Computed values

Task: estimate the PET-OMat-S (machine-learned potential) result for the ThPdSn (1 1 0) surface (F-43m) (11.9-Å-thick slab).
Answer: surface formation energy 1.21 J/m2

Q: What does r2SCAN meta-GGA give for a neutral Si monovacancy (site 4 of 5) in GeSi5N8 (Pm) (supercell of 28 atoms)?
A: The cell spin magnetic moment is 4 Bohr magnetons and the highest spin moment of any atom is 0.649 Bohr magnetons.

Q: What does HSE06@PBE give for the (0001) surface of α-quartz SiO2 (P3221) (10.9 Å film)?
A: The IP is 9.73 eV.
Measurements on SiO2 (amorphous) find an ionisation energy of 9.4 eV.

Q: What does PBE0 give for In6Ga2Se5S3 (Pm)?
A: The calculated widest gap in the density of states around EF is 2.079 eV and the calculated HOMO-LUMO energy gap ΔEHL is 2.079 eV.

Task: estimate the PBE+rVV10L result for a 2D sheet of 3R-tantalum disulfide (R3m) (1 layer thick).
Answer: calculated electronic band gap 0.00 eV

Q: What does DFT (PBEsol) give for the titanium aluminide (11-20) surface (P-6m2) (4.3-Å-thick slab)?
A: The mean density of states in a window of roughly ±0.2 eV centred on EF is 1.177 states/eV per atom.

Q: What does MACE-MPA-0 (machine-learned potential) give for a neutral N monovacancy (next to 2 Al and 2 Sc) in ScAl3N4 (Pmm2) (32 atoms per supercell, pure elements as reference)?
A: The formation enthalpy is 4.09 eV.

Q: What does r2SCAN meta-GGA give for a neutral C vacancy (site 2 of 2) in Si5C4Ge (Cm) (30-atom cell)?
A: The average nearest-neighbor outward relaxation at the defect site is -0.054 Å and the greatest distance moved by any host atom is 0.478 Å.